DFT results

Crystal	Symmetry	Method	Remark	Formation energy per atom [eV atom⁻¹]
AgCu2	P3112	HSE	doubtful: it includes the strain energy of another functional's geometry	0.08
tetragonal CdCN2 (cadmium carbodiimide)	I-42d, #122	r2SCAN+D3(BJ)	doubtful: it includes the strain energy of another functional's geometry	0.00
cubic ordered Ba0.5Sr0.5Zr0.5Ti0.5O3	F-43m, #216	LAK	-	-3.56
tetragonal Hf3Cu	P4/mmm, #123	rVV10	doubtful: it includes the strain energy of another functional's geometry	-0.08